Calculations on CaMo2O7 [P21] with DFT-r2SCAN yield a frequency of the most intense Raman mode above 50 cm⁻¹ of 969 1/cm, a Raman scattering efficiency of the strongest peak above 50 cm⁻¹ of 88.2 10⁻⁹ per cm and steradian, a total Raman scattering efficiency above 50 cm⁻¹ (excluding LO modes) of 618.0 10⁻⁹ per cm and steradian, an area fraction of the strongest peak in the Raman spectrum of 14 % and a maximum zone-center phonon frequency without the nonanalytic correction of 1006 1/cm.

Calculations on Hg4CdTeS4 [I-4m2] with r²SCAN+rVV10 yield a net magnetization of 0.00 μ_B/atom.

With r²SCAN+rVV10, we obtain for orthorhombic MgLi2Cl4 [Imma] a density of 2.16 g/cm3, an energy relative to competing phases of -1 meV/atom and an E_coh per atom of 3.64 eV per atom.

Calculations on hexagonal Al3CuEr3Ge2 [P-62m] with DFT-PBEsol (remark: 4f moments left out) yield a net magnetization of 0.00 μ_B/atom.

With the study of a defect (r²SCAN, against HSE06's band edges), we obtain for Mn on Al's site in Al4TiO8 [C2/m] a ΔHf of the defect at EF = E_VBM + Eg/2 in its most favorable growth limit of -0.44 eV.

Calculations on orthorhombic ScLaSe3 [Pnma] with HSE06+D3 yield a net magnetization of 0.00 μ_B/atom.

With DFT-HSE06, we obtain for triclinic RbSb2Se4 [P-1] a theoretical lowest direct bandgap of 1.98 eV.

With DFT-r2SCAN, we obtain for triclinic ordered Ba0.5Ca0.5O2 [P-1] a V/N of 15.1 Å3/atom.

With r²SCAN+rVV10, we obtain for orthorhombic AuGeTe [Pca21] a formation energy from the elements of -0.03 eV per atom.

Calculations on the (001) surface of CaSc5Pd6 [P4/mmm] with DFT-r2SCAN yield a surface energy of 0.98 J m⁻².

With DFT-r2SCAN, we obtain for a (213)-oriented surface of tetragonal FeCu4Se4 [I-42m] a surface energy of 0.47 J m⁻².

With r²SCAN+rVV10, we obtain for Cs2Ni(NO3)4 [P-1] a V/N of 15.0 Å3/atom.

Calculations on rhombohedral Ga2SrAs2 [R-3m] with r²SCAN+rVV10 yield a Wulff-shape surface energy Σγ_hkl A_hkl/ΣA_hkl of 0.61 J m⁻², an area fraction of the dominant facet family in the Wulff shape of 98 %, a flatness of the equilibrium crystal habit of 1, an elongation of the Wulff shape of 1.28, a sphericity of the Wulff shape of 0.80 and an E_form (5 nm NP) of -0.641 eV per atom.

With DFT-r2SCAN, we obtain for Ca3Ta2O8 [I41/a] a self-trapped hole level depth of 2.73 eV and a STH binding energy of 1.13 eV.

Calculations on triclinic ScKHBP2O9 [P-1] with DD-RSH-CAM yield a theoretical DD-RSH-CAM direct–fundamental gap difference Eg,dir − Eg of 0.06 eV.

Calculations on a (001)-oriented surface of tetragonal TiScSb [P4/nmm] with r²SCAN+rVV10 yield a work function φ of 2.85 eV.

With r²SCAN+rVV10, we obtain for triclinic NaGeTe2 [P-1] a V/N of 32.2 Å3/atom.

With RPBE, we obtain for the (111) surface of Co2Al9 [P21/c] a H adsorption energy (RPBE) of -0.281 eV, a CO adsorption energy (RPBE) of -1.82 eV and a RPBE adsorption energy of H relative to that of CO of 1.54 eV.

Calculations on L12 Pt3Nd with DFT (LDA) (remark: 4f moments left out) yield a net magnetization of 0.00 μ_B/atom.

With r²SCAN+rVV10, we obtain for RbUI6 [R-3] a bulk modulus of 12 GPa.

With DFT-r2SCAN, we obtain for Zn(IO3)2·2H2O [P-1] an electronic part of the relative permittivity at the r²SCAN level of 3.52.

Calculations on a (100)-oriented surface of Rh2O3(II)-type Fe2O3 [Pbcn] with r²SCAN+U yield a surface energy of 1.16 J m⁻². As measured, Fe2O3 (R-3c) has a mean surface energy of 1.357 J/m².

Calculations on tetragonal CuCePN [P4/nmm] with DFT-r2SCAN yield an A({001})/A_total from the Wulff construction of 0.0 %.

Calculations on tetragonal BiPt2Er5 [I4/mcm] with r²SCAN+rVV10 yield an A({001})/A_total from the Wulff construction of 19 %.

With DFT-r2SCAN, we obtain for tetragonal ReNaO4 [I41/a] a net magnetization of 0.00 μ_B/atom.

With DFT-r2SCAN, we obtain for orthorhombic CoNb5 [Cmmm] a net magnetization of 0.00 μ_B/atom.

Calculations on the (010) surface of VWO4 [Pbcn] with DFT-r2SCAN yield a surface energy of 1.27 J m⁻².

With DFT-r2SCAN, we obtain for BaCa2Sn2O7 [Cmc21] a modulus of rigidity (G) of 71 GPa and an elastic modulus (E) of 181 GPa.

Calculations on a (10-14)-oriented surface of rhombohedral BiLiS2 [R-3m] with r²SCAN+rVV10 yield a surface energy of 0.41 J m⁻².

With the study of adsorption in HSE06+D4 (starting from r²SCAN's structures), we obtain for the (110) surface of Ag2ZnGeTe4 [I-4] a ΔE_ads(CO) at the HSE06-D4 level of -0.48 eV.

Calculations on Ga4SnO8 [C2/m] with r²SCAN+rVV10 yield a V/N of 11.4 Å3/atom.

With DFT-r2SCAN, we obtain for tetragonal Zr3Te [I-4] a modulus of rigidity (G) of 43 GPa and an elastic modulus (E) of 114 GPa.